Simulation summary

palladium tantalum niobium selenide (PdTaNbSe6), two-dimensional structure
functional: LDA
work function: 5.41 eV

Ta4SeO, sheet
functional: PBE
remark: doubtful
work function: 3.69 eV

Ga2SSeTe, two-dimensional structure, keeping the Sb2SSeTe lattice
functional: PBEsol
remark: doubtful
work function: 6.04 eV

MoSe2SnTe2, two-dimensional structure
functional: PBEsol
work function: 5.12 eV

cobalt nickel oxide (CoNiO4), two-dimensional structure, +1% uniaxial strain along the shortest lattice vector
functional: PBEsol
work function: 7.61 eV

niobium disulphide, two-dimensional structure, in-plane strain: +3%, biaxial
functional: PBEsol
work function: 6.18 eV

O6SW, two-dimensional structure
functional: PBEsol
remark: doubtful
work function: 9.16 eV

tungsten rhenium sulfide (WReS4), two-dimensional structure
functional: PBE
work function: 4.32 eV

HfS2TaTe2, two-dimensional structure, in-plane strain: +1%, biaxial
functional: PBEsol
work function: 4.62 eV

MoVS4, sheet, +1.6% uniaxial strain in its plane, at right angles to a shortest lattice vector
functional: PBEsol
work function: 5.99 eV

HfTaSe2Te2, sheet
functional: r²SCAN
remark: doubtful
work function: 4.44 eV

NbSSe3W, two-dimensional structure
functional: SCAN
work function: 5.64 eV

niobium tungsten selenide (NbWSe4), two-dimensional structure, in-plane strain: +1.5%, biaxial
functional: PBE+SOC
work function: 5.36 eV

scandium niobium selenide (ScNbSe6), two-dimensional structure
functional: r²SCAN
remark: doubtful
work function: 5.63 eV

carbon, two-dimensional structure
functional: r²SCAN
remark: doubtful
work function: 4.27 eV

ferrous iodide, two-dimensional structure, in-plane strain: +1.2%, biaxial
functional: HSE03
remark: doubtful: this k-mesh is coarse for a metal
work function: 5.26 eV